Crystal  Symmetry  Functional  Δn  Real part of the refractive index  measured
PbPdF₄  No. 140  PBE0, of the electrons alone, at long wavelengths  0.044  1.741  -
Lu₂MoO₆  No. 15  r2SCANh, of the electrons alone, at long wavelengths  0.078  2.072  -
MgZnS2  Pna21  r2SCANh, of the electrons alone, at long wavelengths  0.022  2.080  -
GeSi₂O₆  No. 5  r2SCAN, of the electrons alone, at long wavelengths  0.018  1.598  -
ZnAlAsS  No. 31  r2SCANh, of the electrons alone, at long wavelengths  0.028  2.551  -
CuInSnSe₄  No. 82  r2SCAN, of the electrons alone, at long wavelengths  0.037  3.034  -
Bi2FeGaO6  P1  HSE06, on the structure from r2SCAN+U, of the electrons alone, at long wavelengths  0.160  2.267  -
orthorhombic silicon diarsenide  No. 55  r2SCAN, of the electrons alone, at long wavelengths  0.459  3.202  -
BaSrZr2O6  P4/mmm  r2SCANh, of the electrons alone, at long wavelengths  0.000  2.038  -
CaNb₂O₄  No. 57  r2SCAN, of the electrons alone, at long wavelengths  1.144  2.813  -
K₂Cd₂Si₂O₇  No. 162  PBE0, of the electrons alone, at long wavelengths  0.011  1.736  -
Sr(N3)2  Fddd  r2SCANh, of the electrons alone, at long wavelengths  0.350  1.668  -
CaGa2O4  Pna21  r2SCANh, of the electrons alone, at long wavelengths  0.041  1.777  CaGa2O4 (phase not stated): refractive index 1.778 (at 589 nm, greatest principal value)
Li₂BaGeS₄  No. 121  HSE06, of the electrons alone, at long wavelengths  0.010  2.092  -
In2TeO6  P321  HSE06, of the electrons alone, at long wavelengths  0.050  1.943  -
normal spinel cobalt gallate  -  HSE06, on the structure from r2SCAN+U, of the electrons alone, at long wavelengths  0.000  1.949  refractive index 2.212 (spinel, single crystal, at 300 nm, ellipsometry)
NaAg₂GaF₆  No. 14  r2SCAN0, of the electrons alone, at long wavelengths  0.005  1.524  -
Mn₃WO₆  No. 148  HSE06, on the structure from r2SCAN+U, of the electrons alone, at long wavelengths  0.021  2.180  -
K₂Sr(SO₄)₂ (potassium strontium sulfate)  No. 5  r2SCAN, of the electrons alone, at long wavelengths  0.023  1.575  K2Sr(SO4)2 (kalistrontite, R-3m): refractive index 1.569 (at 589 nm)
Pb2TeBr2  C2/m  HSEsol, of the electrons alone, at long wavelengths  0.634  2.601  -
HgIn₂Se₄ (mercury indium selenide)  No. 82  r2SCAN, of the electrons alone, at long wavelengths  0.036  2.775  -
sarcopside-type iron(II) orthophosphate  -  HSE06, on the structure from r2SCAN+U, of the electrons alone, at long wavelengths  0.068  1.734  refractive index 1.73 (sarcopside, at 589 nm, greatest principal value, natural mineral)
Bi4Te5S  R-3m  r2SCAN, of the electrons alone, at long wavelengths  1.007  4.544  -
Mg₃FeSi₂O₈  No. 26  HSE06, on the structure from r2SCAN+U, of the electrons alone, at long wavelengths  0.019  1.690  -
Ba₂Bi₂O₂Te₃  No. 12  r2SCANh, of the electrons alone, at long wavelengths  1.394  3.114  -
MgZrO3  R-3  r2SCAN, of the electrons alone, at long wavelengths  0.157  1.965  -
chalcopyrite lithium gallium ditelluride  -  HSE06+D3, of the electrons alone, at long wavelengths  0.080  2.562  -
Mg2SeS  Pna21  HSE06, of the electrons alone, at long wavelengths  0.026  1.996  -
Sr₂ZnS₃  No. 62  r2SCAN, of the electrons alone, at long wavelengths  0.038  2.204  -
Ba₂ZnO₃  No. 15  r2SCAN0, of the electrons alone, at long wavelengths  0.037  1.905  -
Zn₂Al₂S₅  No. 4  r2SCANh, of the electrons alone, at long wavelengths  0.017  2.160  -
chalcopyrite silver aluminum ditelluride  -  r2SCAN, of the electrons alone, at long wavelengths  0.034  2.758  -